Calculations on A15 Mo3Sn [Pm-3n] with DFT (r2SCAN) yield a D_calc of 10.20 g/cc, an energy above the convex hull of competing phases of 55 meV per atom, an atomisation energy per atom of 4.96 eV/atom and a N(EF) of 0.56 per eV per atom.
With r²SCAN+rVV10, against HSE06's band edges, we obtain for a C interstitial defect (C_i) in Bi3O2Se3 [I4/mmm, #139] a deepest defect transition level, from the nearer of the VBM and CBM of 0.17 eV.
Calculations on the (102) surface of Ni3RuSi2 [Pmc21] (no spin) with DFT (r2SCAN) yield a surface energy σ of 2.1 J m⁻².
With hybrid DFT (HSE06), we obtain for CaAl2Si2-type BaMg2As2 [P-3m1] a calculated band-gap energy of 1.7 eV.